When the reaction SiCl4* → SiCl3* + Cl* on Si-terminated tetragonal WSi2(112) precovered with 14.5 Si per nm² (1.24 nm² cell) is calculated with harmonic transition-state theory on rev-vdW-DF2 (remark: this method missed its lab check on clean surfaces' barriers; an adsorbed state may be short-lived; the search may have missed a lower arrangement of the layer; the saddle is mainly another motion than the bond's breaking), the lg(k_fwd/s⁻¹) at 200 °C is 7.8, the lg(k_fwd/s⁻¹) at 300 °C is 8.6 and the lg(k_fwd/s⁻¹) at 400 °C is 9.1.

We ran harmonic transition-state theory on optB88-vdW//rev-vdW-DF2 on Al(CH3)Cl* → Al(CH3)* + Cl* on the Al-terminated Ni2Al3(10-11) surface (remark: the same calculation in rev-vdW-DF2 missed its lab check on barriers) and found that its lg(k_fwd/s⁻¹) at 200 °C is 12.1, its lg(k_fwd/s⁻¹) at 300 °C is 12.1, its lg(k_fwd/s⁻¹) at 400 °C is 12.2 and its 300 °C reverse rate constant per site at unit coverages, log10(k/s⁻¹) is 8.0.